Calculations on the reaction Hf(NMe2)4 → HfC8H24N4(H)* (in which the surface's O-H bond parts, with what it took from the surface in brackets; Hf(NMe2)4 = tetrakis(dimethylamido)hafnium) at a full inhibitor layer of isopropanol (bound by iPrOH + OH* → C3H7O* + H2O; 5.0 per nm²) on non-crystalline HfO₂ with 6.7 surface OH groups per square nanometer (1.19 nm² supercell, gas pressure 10 Pa) with transition-state theory on ωB97M-V//r2SCAN+rVV10 (remark: not checked against measurements; a product has no bond to the surface, and might desorb; one patch of a glass that a learned potential made; the product can fall back, so it assumes a further step that takes 1 s; with estimated vibrations) yield a log10 of the net rate per site in s⁻¹, ignoring competing reactions (150 °C) of -29.7, a log10 of the net rate per site in s⁻¹, ignoring competing reactions (250 °C) of -28.0 and a log10 of the net rate per site in s⁻¹, ignoring competing reactions (350 °C) of -26.9.
With transition-state theory on optB88-vdW//r2SCAN+rVV10, we obtain for the reaction RuEt(CO)2* + H2 → RuH(CO)2* + C2H6 on TiN(111), with a full layer of O in the places of the next N, and H on one O in three, carrying the product of O-H* + RuCpEt(CO)2 → O-RuEt(CO)2* + CpH (0.93 nm² supercell, gas pressure 10 Pa) (remark: not checked against measurements; a higher saddle may lie on the way; the precursor's own reaction is doubtful) a log10 of the net rate per site in s⁻¹, ignoring competing reactions (150 °C) of -12.5, a log10 of the net rate per site in s⁻¹, ignoring competing reactions (250 °C) of -9.6, a log10 of the net rate per site in s⁻¹, ignoring competing reactions (350 °C) of -7.6 and a log10 of the net rate per site in s⁻¹, ignoring competing reactions (450 °C) of -6.2.